Formula  Symmetry  Method  Remark  Formation energy referenced to the C2/m phases of Cs2In2As2O and Rb2In2As2O [meV per atom]
CsRbIn2As2O  #8  rSCAN  doubtful: it includes the strain energy of another functional's geometry  2.852